{"compound": "Ti2V2Ru", "space_group": "I4/mmm", "method": "DFT-r2SCAN", "magnetization M [Bohr magnetons per atom]": 0.00}
{"compound": "CeMgPd", "space_group": "No. 189", "method": "r2SCAN+rVV10", "remark": "the magnetic order is undecided", "magnetization M [Bohr magnetons per atom]": 0.40}